Calculated properties

Compound, Symmetry, Method, Result, measured
BaSO4, P2_1/m, PBE, density ρ 4.23 g cm⁻³; energy relative to the most stable decomposition products 26 meV/atom; cohesive energy (E_coh) 5.11 eV/atom, "BaSO4 (Pnma): density = 4.48 g/cm³ (298 K), cohesive energy = 2929 kJ/mol (298 K, standard enthalpy of atomisation)"
BaFe2HgAs2 (barium iron mercury arsenide), P4mm, r2SCAN, site magnetic moment (max.) 2.91 Bohr magnetons; volume magnetization μ_0M 0.00 T; absolute DOS spin polarization at E_F 0.0 %; ferromagnetic stabilization energy relative to the lowest competing magnetic order -258 meV per magnetic atom, -
L12 MnZn3, Pm-3m, r2SCAN, K_0 96 GPa, -
Cs(PF6)He2, Fm-3m, r2SCAN0, magnetic moment per atom 0.00 μB per atom, -